First-principles data

crystal & space group & system & method & remark & result \\
\hline
(001) monoclinic PtCuZn₃ surface & C2/c, #15 & 6.5 Å thick film & AM05 & - & mean density of states in a window of roughly ±0.2 eV centred on E_F 0.314 states/eV per atom \\
(010) monoclinic Sc₆GeSe₂S₃ surface & C2/m, #12 & 5.6 Å thick film & DFT (LDA) & - & mean density of states in a window of roughly ±0.2 eV centred on E_F 0.461 states/eV per atom \\
LaAg2Al2 & P4/nmm & (100) surface, 8.8 Å film & DFT (r2SCAN) & - & mean density of states in a window of roughly ±0.2 eV centred on E_F 0.552 states/eV per atom \\
ScRhCuAl & F-43m & (110) surface, 10.9 Å film & hybrid DFT (HSE06) & - & mean density of states in a window of roughly ±0.2 eV centred on E_F 0.469 states/eV per atom \\
(010) orthorhombic Ca₃Pd₂Au surface & Cmmm, #65 & 7.4 Å thick film & hybrid DFT (HSE06) & - & mean density of states in a window of roughly ±0.2 eV centred on E_F 0.377 states/eV per atom \\
Sc₃Rh₂ & - & (0001) thin film, slab thickness of about 11 Å & DFT (LDA) & - & mean density of states in a window of roughly ±0.2 eV centred on E_F 0.783 states/eV per atom \\
(0001) rhombohedral TaIr₃ surface & R3̄m, #166 & 17.8 Å thick film & DFT (PBEsol) & - & mean density of states in a window of roughly ±0.2 eV centred on E_F 0.562 states/eV per atom \\
(100) tetragonal CoPt₂ surface & I4/mmm, #139 & 4.0 Å thick film & HISS & - & mean density of states in a window of roughly ±0.2 eV centred on E_F 0.229 states/eV per atom; DOS spin polarization near E_F -2.40 %; maximum spin magnetic moment on a single atom 2.505 Bohr magnetons \\
trigonal La₃As₂S & P3̄m1, #164 & - & DFT (r2SCAN) & - & mean density of states in a window of roughly ±0.2 eV centred on E_F 0.324 states/eV per atom \\
YRh4Ga2Al & R-3m & (10-10) surface, 5.0 Å film & DFT (PBEsol) & - & mean density of states in a window of roughly ±0.2 eV centred on E_F 0.583 states/eV per atom \\
TiV2Ru & F-43m & - & DFT (r2SCAN) & - & mean density of states in a window of roughly ±0.2 eV centred on E_F 1.143 states/eV per atom; ⟨v_F⟩ 3.767 10⁵ m/s \\
(112̄0) hexagonal HfPdNiAl surface & P6₃mc, #186 & 10.4 Å thick film & DFT (PBEsol) & - & mean density of states in a window of roughly ±0.2 eV centred on E_F 0.666 states/eV per atom \\
Sr2Ag2Ge & C2/c & (010) surface, 8.9 Å film & SOGGA & - & mean density of states in a window of roughly ±0.2 eV centred on E_F 0.461 states/eV per atom \\
(110) cubic Cs₂NaTiBr₆ surface & Fm3̄m, #225 & 15.4 Å thick film & DFT (LDA) & - & mean density of states in a window of roughly ±0.2 eV centred on E_F 0.740 states/eV per atom; DOS spin polarization near E_F 100 %; maximum spin magnetic moment on a single atom 1.060 Bohr magnetons \\
(100) tetragonal Ti₂Ga₅ surface & P4/mbm, #127 & 4.5 Å thick film & PBEsol+D3(BJ)+SOC & - & mean density of states in a window of roughly ±0.2 eV centred on E_F 1.231 states/eV per atom \\
MnAu4Ag & P4/mmm & (101) surface, 9.4 Å film & SCAN+rVV10 & not the ground state; doubtful & mean density of states in a window of roughly ±0.2 eV centred on E_F 0.356 states/eV per atom; DOS spin polarization near E_F 0.11 % \\
(110) tetragonal VPdAu surface & I4mm, #107 & 7.8 Å thick film & DFT (PBEsol) & - & mean density of states in a window of roughly ±0.2 eV centred on E_F 0.930 states/eV per atom; DOS spin polarization near E_F 21.01 %; maximum spin magnetic moment on a single atom 1.750 Bohr magnetons \\
(110) tetragonal RuCuGa₂ surface & P4/mmm, #123 & 6.6 Å thick film & DFT (r2SCAN) & - & mean density of states in a window of roughly ±0.2 eV centred on E_F 0.392 states/eV per atom \\
(112̄0) trigonal PtCuAl surface & P3̄m1, #164 & 4.2 Å thick film & rev-vdW-DF2 & doubtful & mean density of states in a window of roughly ±0.2 eV centred on E_F 0.440 states/eV per atom \\
(100) monoclinic Au₆Ag₂In surface & C2/m, #12 & 8.7 Å thick film & hybrid DFT (HSE06) & - & mean density of states in a window of roughly ±0.2 eV centred on E_F 0.247 states/eV per atom \\
Nb6WPt & I4/mmm & (100) surface, 4.6 Å film & DFT (r2SCAN) & - & mean density of states in a window of roughly ±0.2 eV centred on E_F 1.108 states/eV per atom \\
(110) tetragonal WCu₄Al₃ surface & P4/mmm, #123 & 9.7 Å thick film & AM05 & doubtful & mean density of states in a window of roughly ±0.2 eV centred on E_F 0.272 states/eV per atom \\
(110) tetragonal Hf₄IrAu surface & P4/mmm, #123 & 6.8 Å thick film & hybrid DFT (HSE06) & - & mean density of states in a window of roughly ±0.2 eV centred on E_F 0.706 states/eV per atom \\
(100) orthorhombic BaAu surface & Pnma, #62 & 8.3 Å thick film & hybrid DFT (HSE06) & - & mean density of states in a window of roughly ±0.2 eV centred on E_F 0.662 states/eV per atom \\
ZrV3C4 & R-3m & (11-20) surface, 6.0 Å film & DFT (LDA) & - & mean density of states in a window of roughly ±0.2 eV centred on E_F 0.557 states/eV per atom \\
PtZn3 & I4/mmm & (100) surface, 9.5 Å film & AM05 & doubtful & mean density of states in a window of roughly ±0.2 eV centred on E_F 0.235 states/eV per atom \\
Au₂Ag₈Zn & - & (001) thin film, ≈12-Å-thick layer with the outermost Ag substituted by Cd, indices in the ordered crystal's lattice basis & DFT (r2SCAN) & - & mean density of states in a window of roughly ±0.2 eV centred on E_F 0.285 states/eV per atom \\
(001) orthorhombic YScIr surface & Pnma, #62 & 12.8 Å thick film & HSEsol & - & mean density of states in a window of roughly ±0.2 eV centred on E_F 0.698 states/eV per atom \\
MgYPd4Sn2 & R-3m & (11-20) surface, 6.9 Å film & hybrid DFT (HSE06) & doubtful & mean density of states in a window of roughly ±0.2 eV centred on E_F 0.407 states/eV per atom \\
(110) tetragonal RuPtNi₂Al₂ surface & P4mm, #99 & 5.9 Å thick film & DFT (PBEsol) & - & mean density of states in a window of roughly ±0.2 eV centred on E_F 0.930 states/eV per atom \\
AgAl3 & Pmmn & (010) surface, 8.0 Å film & DFT (r2SCAN) & doubtful & mean density of states in a window of roughly ±0.2 eV centred on E_F 0.319 states/eV per atom \\
(112̄0) trigonal RuNi₃Cu₂ surface & P3m1, #156 & 6.3 Å thick film & HISS & - & mean density of states in a window of roughly ±0.2 eV centred on E_F 0.277 states/eV per atom; DOS spin polarization near E_F -12.39 %; maximum spin magnetic moment on a single atom 1.357 Bohr magnetons \\